Calculated properties

1. homogeneous gas-phase protolytic reaction between WF3I3 and HI producing WF2I4 and HF: r²SCAN-D4//ωB97X-D3(BJ) (remark: the same calculation in ωB97M-V missed its lab check on activation energies) activation enthalpy ΔH‡ at 298 K for the singlet pathway from isolated reactants 72.6 kJ mol⁻¹
2. N_Si–H complex near the SiO2/Si(001) interface (model 2), at a depth of 8.3 Å in the Si from interface 1: HISS (remark: one site in one model; the passivant doesn't stay bonded at the defect; not checked against measurements) Eb(H) at constant q = 0 (vs. free H atom, Eb > 0 means bound) 3.02 eV, energy gained on binding a free hydrogen atom when the Fermi level lies at the valence band maximum of silicon 2.57 eV, BE relative to gas-phase atomic H (EF = (EC + EV)/2 of Si, positive = favorable binding) 3.02 eV, H binding energy with respect to the isolated atom, Fermi energy at the conduction-band edge of Si (positive if binding is favourable) 2.83 eV
3. (001)-oriented polar orthorhombic Hf0.5Zr0.5O2 (space group Pca2_1) between short-circuited (110)-oriented tungsten electrodes, 8 cation planes thick, ordered alloy, bcc W strained to fit the film, abrupt single-domain model, polarization counted from cubic fluorite, with Pt in place of the metal of the electrode's first plane at its top interface, at the bottom electrode: PBEsol with a finer k-mesh on r²SCAN+rVV10 geometries (remark: the same calculation in r2SCAN+rVV10 missed its lab check; an electrode reconstructed; includes any change in the interface's bonding) ferroelectric modulation of the electron barrier height (polarisation away from minus towards the electrode) -0.30 eV
4. reaction 2 Ni(dmap)2(g) + SiHCl3(g) + H2(g) → Ni2Si(s) + 2 Hdmap(g) + 2 CH3N(CH3)CH2C(CH3)O(g) + 3 HCl(g), Hdmap: 1-dimethylamino-2-propanol, dmap: 1-dimethylamino-2-propoxide: RPBE//rev-vdW-DF2 (remark: this method missed its lab check, putting depositions too far uphill) reaction energy from total electronic energies -0.56 eV, ΔG at 200 °C with each gas at 1 bar -3.76 eV, ΔG at 300 °C with each gas at 1 bar -4.39 eV, ΔG at 400 °C with each gas at 1 bar -5.02 eV
5. a-In-Ga-O (cation ratio In:Ga = 1:5), Ga atom (bonded to 4 O; 3.84 Å from the defect) at interstitial H (charge +1; as a hydroxyl; nearest metals Ga at 2.3 Å, Ga at 2.5 Å, Ga at 2.7 Å, In at 2.9 Å and In at 3.1 Å): HSE06 on r²SCAN geometries (remark: such values missed their lab check; a learned potential made the glass) ⁷¹Ga QCC (C_Q) 18.4 MHz
6. (101)-oriented alpha-cristobalite SiO2 with 4.9 Q3 Si-OH surface sites per nm², loss peak (mostly the O-H stretch of hydrogen-bonded OH bonded to Si; the higher in wavenumber of 2 such) in the infrared difference spectrum (after less before, reacting groups only, field normal to the surface, 20 cm-1 line width) of the step Hf-O-H* + InMe3 → Hf-O-InMe2* + CH4 (earlier: HfCl4 binds at O-H and loses Cl as HCl, then H2O replaces the grafted group's Cl with OH, releasing HCl (three times)), in-plane cell area of 1.6 nm²: r²SCAN+rVV10 (remark: not checked against measurements; the product may have lower forms) per-cell reduction in infrared intensity IIR, from peak height as a single-line equivalent 380 km/mol
7. Σ7 (321) symmetric tilt boundary about [-111] in CsCl-type RuAl with manganese in place of ruthenium, 3.0 solute atoms/nm²: r²SCAN + Landauer transport (remark: this method missed its lab check on pure metals' clean boundaries; what a magnetic solute adds depends strongly on the functional; may not be converged) RA_doped − RA_clean 0.29 fΩ m², AR 1.41 fΩ m², average reflection probability R 65.8 %, Landauer G/A 0.4677 ×10¹⁵ S/m²
8. atomic H on CH2CHCH2-precovered Rh(211) (2.8 CH2CHCH2/nm²), in-plane cell area 1.07 nm²: rev-vdW-DF2 (remark: this method missed its lab check on clean surfaces) formation energy E_f with respect to gaseous H2 -0.44 eV, adsorption energy difference from the bare surface (positive if weaker) 0.12 eV
9. (001)-oriented polar orthorhombic Hf0.5Zr0.5O2 (space group Pca2_1) between short-circuited (110)-oriented molybdenum electrodes, N = 8 cation planes, ordered alloy, bcc Mo strained to the film, abrupt monodomain model, polarization counted from cubic fluorite, pointing away from the bottom interface, one added H between cation planes 4 and 5 counted up from the bottom, one per 79 Å², neutral supercell: r²SCAN+rVV10 (remark: not checked against measurements; includes a change in the film far from the defect) hydrogen insertion energy referenced to H2 at 0 K, uncorrected 1.25 eV
10. the aqueous cleavage of the Si-O bond of Si(OSiH3)(CH3)2-OSiH3 (a cluster model of a low-k organosilicate) by H3PO4 with H3O⁺, 3 further explicit waters, etchant at 1 mol/L, its parts already together, associative path: ωB97M-V/C-PCM//B3LYP-D4 (remark: this method missed its lab check) largest free energy barrier at 25 °C measured from the reactants or any preceding minimum 90.6 kJ mol⁻¹, log10 k (Eyring, per bond, k in s⁻¹, 25 °C, 1 M preassociated etchant) -3.1
11. splitting of CH3CNCH(CH2)CH2* into CH2CH(CH2)N* and CH3C* on the NiAl(100) surface with aluminum as the outermost layer: harmonic transition-state theory on RPBE//rev-vdW-DF2 log10(kf/s⁻¹) at 200 °C 6.1, log10(kf/s⁻¹) at 300 °C 7.2, log10(kf/s⁻¹) at 400 °C 8.0, log10(k_rev/s⁻¹) at 300 °C, per site at unit coverages -0.3
12. hydroxylated monoclinic ZrO2 (-111) facet with 4.5 μ-OH groups per nm², C atom (bonded to 3 H and C; C-C 1.52 Å) of intact adsorbed GaEt3, 0.75 nm⁻² coverage: r²SCAN ΔSCF on r²SCAN+rVV10 geometries (remark: not checked against measurements; a bond of the surface opens) C 1s chemical shift ΔEb against C with 3 H and one C as neighbours in triethylgallium vapour -0.94 eV, initial-state part of the C 1s shift (relative to C bonded to 3 H and C in gaseous GaEt3) 0.23 eV, screening contribution to the C 1s CLS vs. C bonded to 3 H and C in gas-phase triethylgallium -1.17 eV
13. Wulff shape of tetragonal (P42/nmc) HfO2, indexed on the primitive cell, with water at a chemical potential of -1.0 eV from a free molecule's energy at 0 K, built from the faces (001), (100), (101), (110), (112): r²SCAN+rVV10 (remark: not checked against measurements) (101) facet area fraction 24 %, (001) facet area fraction 0.0 %, (112) facet area fraction 40 %
14. a single Ti adatom at a B step (with a triangular microfacet) of Al(111): DFT-PBEsol (remark: the same calculation in r2SCAN+rVV10 missed its lab check on barriers; the adatom is metastable, as it's lower once it enters or rearranges the surface; functionals disagree on its spin) Ed for hopping along the lower side of the step edge 0.185 eV, step-descent barrier by hopping, from the upper step edge 0.742 eV, energy barrier for an adatom at the upper step edge to descend by exchange with a step-edge atom 0.062 eV
15. In-Ga-Zn oxide (amorphous, 1:3:6 metal atomic ratio), Zn atom (bonded to 4 O at 1.92 to 2.00 Å) (the higher in coupling of 2 such), pristine structure from quench run 6: r²SCAN with semicore states (remark: such values missed their lab check; a learned potential made the glass) ⁶⁷Zn C_Q -14.1 MHz
16. the gas-phase dissociative electron attachment e⁻ + TiF4(CO) → TiF3(CO)⁻ + F: CCSD(T)//ωB97X-D3(BJ) (remark: not checked against measurements) thermochemical threshold Eth(0 K) 3.75 eV
17. a-Ga-Zn-O (cation ratio Ga:Zn = 1:1), Ga atom (with a share of the trapped electrons; neighbours O at 1.86, 1.90 and 1.98 Å; nearest metal Zn at 2.44 Å; 3.14 Å from the defect) at an O vacancy holding one H (charge -1; as H on metal; the missing O was bonded to 2 Ga and 1 Zn; nearest metals Zn at 1.7 Å, Ga at 1.9 Å, Zn at 2.5 Å, Zn at 3.0 Å and Ga at 3.1 Å): LAK ΔSCF on r²SCAN geometries (remark: not checked against measurements; a learned potential made the glass; metals trap two of the electrons; includes a lasting rearrangement of the glass; without the cell's charged background, about 0.2 eV higher per unit of positive charge) ΔBE(Ga 2p) relative to the Ga mean in the defect-free film -0.67 eV
18. rhombohedral lanthanum aluminate, Al-site Mn, net magnetization 4 μB (q = 0), 5 μB (q = -1): hybrid DFT (HSE06) (remark: such energies were too low in their lab check) vertical optical emission energy, conduction band to defect, charge 0 before capture 0.43 eV, vertical optical ionization energy, electron to the conduction band, initial charge state -1 3.34 eV, classical (Franck-Condon) emission energy for radiative hole capture at charge -1 2.12 eV, E_abs for hole photoemission to the valence band from q = 0 (vertical) 5.04 eV
19. initially bare cubic TaN(100), then modified (N replaced by O: 1.3 per nm²), recoil ejection of O from the surface, oxygen at the very top of the slab, attached through 1 O–Ta bond, recoiling perpendicularly outward, 0 K, 0.77 nm² cell: r²SCAN+rVV10 on r²SCAN geometries (remark: not checked against measurements; may be of another electronic state than r2SCAN's) neutral O removal energy at frozen geometry 8.95 eV
20. reaction Cu(P(CH3)3)(acac)* → Cu(P(CH3)3)* + acac* on Al-terminated θ-CuAl2(001) precovered with 21.9 Cu per nm², 1.83 nm² cell, acac: acetylacetonate: harmonic transition-state theory on rev-vdW-DF2 (remark: this method missed its lab check on clean surfaces' barriers; the saddle has no imaginary mode on a rigid slab; the surface itself rearranges; counts from the reactant's rearranged layer; the layer is metastable; may be too fast, as any rise to the separated fragments isn't counted) base-10 logarithm of the reactive sticking coefficient at 300 °C 0.0
21. gaseous LaCl3(NHMe2), name: trichloro(dimethylamine)lanthanum: binary-encounter-Bethe (BEB) theory on G0W0 levels//ωB97X-D3(BJ) (remark: not checked against measurements) maximum total ionisation cross section by electron impact 24.4 Å², electron energy E_max at peak ionization cross section 69 eV
22. diffusion of the pair of substitutional Cl and a vacancy on Al sites along the Σ5 (210)[001] symmetric tilt grain boundary in L12 Al3Sc: RPBE (remark: not checked against measurements) migration energy along [001] 1.47 eV, migration energy along [1-20] 1.71 eV, lowest activation energy for migration along the boundary minus that in the bulk 0.05 eV, migration barrier in the easiest direction minus the bulk's, plus the segregation energy -2.02 eV
23. Ru(PF3)5 on Ru(0001) with 5.7 preadsorbed CO per nm², in-plane cell area 1.59 nm²: RPBE//rev-vdW-DF2 (remark: the same calculation in rev-vdW-DF2 missed its lab check on clean surfaces) adsorption energy (negative values indicate binding) 0.77 eV, adsorption energy difference from the bare surface (positive if weaker) 0.35 eV
24. GaAs(110) slab, initially bare, with F surface coverage of 1.5 atoms per square nanometre, reaction F(g) → F(surface), surface area of 1.35 nm² per cell: rev-vdW-DF2//r²SCAN+rVV10 (remark: r2SCAN+rVV10 missed its lab check on metals; a rebuilt layer, which a real surface needn't reach) avg. reaction energy, zero to current coverage -4.29 eV